Simulation summary

At the GGA-PBEsol level, diffusion of the interstitial C along the coincidence interface of NiAl(110) with Ru(0001) (matched at 8:15 surface cells, rotated by 30°, Ru strained by -0.2% and -2.2%) (remark: the same calculation in r2SCAN missed its lab check; an idealized interface) shows a ΔE_seg (reference: same defect in bulk NiAl, negative = segregation favored) of -2.41 eV.